According to WC, C5Hf2Ti6 (space group R-3m) (remark: doubtful: it includes the strain energy of another functional's geometry) has an enthalpy of mixing ΔH_mix from the R-3m end members Hf8C5 and Ti8C5 of 16.00 meV per atom.